[ωB97M-V//ωB97X-D3(BJ)] gas-phase dissociation SiCl3(NEtMe) → SiCl2(NEtMe) + Cl (remark: not checked against measurements): BDE at 0 K = 4.81 eV
[LDA on r2SCAN+rVV10 geometries] shorted MIM capacitor with a wurtzite Al0.67Sc0.33N(0001) dielectric and Pt(111) electrodes, 8 cation planes thick, ordered alloy with zigzag chains of the rarer cation, fcc Pt strained to fit the film, abrupt single-domain model, with 2/3 N added for each outermost cation at its top interface, polarized toward the top interface (remark: not checked against measurements; includes any change in the interface's reconstruction): excess-N formation energy E_f relative to the stoichiometric interface (μ_N from N2 at 0 K, uncorrected) = 0.15 eV per N added
[ωB97M-V/SMD//B3LYP-D4 with 12 explicit outer waters and a learned potential's vibrations] aqueous conversion of [ZrCl4(H2O)2] (octahedral, singlet) to [ZrCl4(H2O)3] (pentagonal bipyramidal, singlet), water gained or lost referenced to the liquid (remark: not checked against measurements; unsure by about 10 kJ/mol): ΔG°(25 °C) = 5.0 kJ/mol
[transition-state theory on rev-vdW-DF2//r2SCAN+rVV10] bare NiSi(010), in the setting Pnma, whose b is the shortest axis, reaction Ru(tmm)(CO)3 → Ru(tmm)(CO)2* + CO* (Ru(tmm)(CO)3 = tricarbonyl(trimethylenemethane)ruthenium) at a full inhibitor layer of aniline (bound by aniline → C6H6N* + H*; 2.7 per nm²), 1.13 nm² cell, gas at 10 Pa (remark: not checked against measurements; from a constrained structure, not a true saddle; the slab has a lower form; with estimated vibrations): Arrhenius activation energy for reaction from the adsorbed state (250 °C) = 1.20 eV, log k (base 10, k in s⁻¹) for the surface reaction from the adsorbed state at 250 °C = -0.6, base-10 logarithm of the reverse rate coefficient in s⁻¹ at 250 °C = 11.3, log10 of the forward rate per site in s⁻¹ at 250 °C, ignoring the reverse reaction = -8.7